DFT results

When a surface Mo atom (bonded to 2 O and 10 Mo, and to N of the adsorbate; 1.0 Å below the adsorbate-free surface's top heavy atom) beside reacted Hf(NMe2)4 (split into C6H18HfN3 (on Mo and O) and C2H6N (on Mo)) on Mo(110) surface with a 1/2 ML (2×1) oxygen overlayer in threefold sites (coverage 0.89 per nm²) is calculated with PBEsol ΔSCF on r²SCAN+rVV10 geometries (remark: its lab check passed, but had no case like this; other products may be lower), the Mo 3d5/2 core-level binding energy relative to EF (calibrated against one experimental peak) is 228.35 eV and the Mo 3d5/2 relative binding energy (substrate line set to zero) is 0.46 eV.